According to r2SCAN, for the best-conducting or the mean polarisation, Al2PtBa (No. 63) has an energy of the lowest plasmon for the best-conducting or the mean polarisation of 11.75 eV.